MoCp(CO)2(NO) adsorbed on Mo(110) by rev-vdW-DF2 (remark: this method missed its lab check; some starts fell apart, so it may be short-lived) → adsorption energy, with more negative values meaning stronger binding -6.14 eV, formation energy w.r.t. Mo(s) + CH₄(g) + H₂O(g) + NH₃(g) + H₂(g) 5.64 eV
zinc oxide (ZnO), Hᵢ-V_O complex, net spin moment: 0 μB for charge +3, 1 μB for charge +2, metastable defect configuration for charge +3 by DD-r²SCAN + one-dimensional multiphonon theory with HSE06 coupling (remark: one charge is never the lowest (negative U); the pair isn't bound at some charges; one vibration describes it poorly; from an extrapolated curve; near or past the s-wave limit, so it only shows fast capture; such values missed their lab check badly, and real capture can be far faster) → direct nonradiative multiphonon electron capture cross section at T = 300 K, initial charge state +3 1.8e-12 cm²
[Bi(NH₃)₅(H₂O)₃]3+ in water, CN = 8, square antiprismatic, total spin 0 by B3LYP-D4/C-PCM with 12 explicit outer waters → Bi–NH₃ distance (mean) 2.513 Å, mean bismuth–oxygen distance for inner-sphere water ligands 2.799 Å, H-bond count with outer waters (solute as donor) 11, no. of H-bonds accepted from outer H₂O 3
MgCl⁻ formation through loss of neutral OH in DEA to gaseous MgCl(OH) by B2GP-PLYP-D3(BJ)//ωB97X-D3(BJ) (remark: not checked against measurements) → thermochemical threshold at 0 K 3.11 eV
zirconia (ZrO₂) (space group P4₂/nmc), Si_Zr defect, chemical potentials referenced to the elemental phases by r²SCAN with HSE06 band edges (remark: not checked against measurements) → E_form (EF at midgap) 3.17 eV, defect charge state q (EF at midgap) 0.00 e
P-doped Σ11 (113)[1-10] symmetric tilt grain boundary in fcc Ir, 0.86 nm² per solute atom by r2SCAN meta-GGA (remark: this method missed its lab check) → ΔE_seg for the most stable segregation site, bulk Ir substitutional reference (negative = attractive) -0.98 eV
gaseous SbO2⁻, singlet, anion of: antimony dioxide by ωB97X-D3(BJ) → harmonic wave number ν̃ of vibration 1 of 3 in order of increasing energy 278 cm⁻¹, harmonic wave number ν̃ of vibration 2 of 3 in order of increasing energy 818 cm⁻¹, harmonic wave number ν̃ of vibration 3 of 3 in order of increasing energy 829 cm⁻¹
CH₃CH₂CH₂* → CH₃CH₂CH* + H* on Rh(211) by harmonic transition-state theory on r²SCAN+rVV10//rev-vdW-DF2 (remark: the same calculation in rev-vdW-DF2 missed its lab check on barriers; the slab's lower magnetic state isn't used) → log10 of the rate constant of the forward reaction in s⁻¹ at 200 °C 10.5, log10 of the rate constant of the forward reaction in s⁻¹ at 300 °C 10.9, log10 of the rate constant of the forward reaction in s⁻¹ at 400 °C 11.3, 300 °C reverse rate constant per site at unit coverages, log10(k/s⁻¹) 8.0
C40 niobium disilicide, cell and coordinates from the r²SCAN meta-GGA by LAK → Fermi velocity averaged over the Fermi surface 5.06 ×10⁵ m/s
silicon (Si), Te_Si-S_Si complex, charge state +2 by r2SCAN meta-GGA (remark: such values missed their lab check; one k-point can split like atoms by about 0.3 eV; the frozen core may make Si's shifts 10 to 20% too large) → Si 2p binding energy shift relative to defect-free bulk in the initial-state approximation (single atom 2.8 Å from the defect centre) 1.40 eV, ΔEB(Si 2p) relative to the perfect crystal (initial state, mean of 2 atoms 2.9 Å from the defect centre) 1.40 eV, ΔEB(Si 2p) relative to the perfect crystal (initial state, mean of 3 atoms 3.5 Å from the defect centre) 1.07 eV, ΔEB(Si 2p) relative to the perfect crystal (initial state, mean of 2 atoms 3.9 Å from the defect centre) 0.68 eV, ΔEB(Si 2p) relative to the perfect crystal (initial state, mean of 2 atoms 4.2 Å from the defect centre) 0.60 eV, ΔEB(Si 2p) relative to the perfect crystal (initial state, mean of 3 atoms 4.6 Å from the defect centre) 0.44 eV
BaAlGe (space group P-6m2), cell and coordinates from the r²SCAN meta-GGA by r²SCAN with spin–orbit coupling + Boltzmann transport with a constant relaxation time (remark: the same calculation in r2SCAN missed its lab check on Hall coefficients for a constant mean free path; the lattice has imaginary phonons at 295 K in one or more functionals; so anisotropic that a polycrystal's value can lie far from the mean) → ordinary RH at 295 K (H ∥ a, low-field limit, negative if electron-like) 5.15 ×10⁻¹⁰ m³/C, ordinary part of the weak-field Hall coefficient at 295 K for H//c (RH < 0 if electron-like) -2.93 ×10⁻¹⁰ m³/C, direction-averaged ordinary low-field Hall coefficient RH at 295 K (negative for electrons) 2.46 ×10⁻¹⁰ m³/C
free-standing (110) film of 3 cation layers cut from zinc blende (F-43m) AlN, clean slab, indexed to a 4.4 × 4.4 × 4.4 Å bulk cell by HSE06 on r²SCAN+rVV10 geometries (remark: not checked against measurements) → surface energy per unit area (mean of both faces) 2.5 J/m^2, energy relative to bulk wurtzite (P63mc) 1478.1 meV per cation, energy of the crystal that it was cut from relative to the bulk wurtzite (P63mc) phase 51.5 meV per cation, magnitude of the vacuum-level step across the film 0.00 eV